Simulation summary

amorphous InGaZnO4, O atom (bonded to 2 In, 1 Ga and 1 Zn; 3.31 Å from the defect) at an O vacancy (charge +2; the missing O was bonded to 1 In, 1 Ga and 1 Zn; nearest metals Zn at 2.0 Å, Ga at 2.3 Å, In at 2.5 Å, Ga at 3.1 Å and Ga at 3.3 Å) by LAK on r2SCAN geometries (remark: such values missed their lab check; a learned potential made the glass) -> oxygen-17 quadrupolar coupling C_Q 3.72 MHz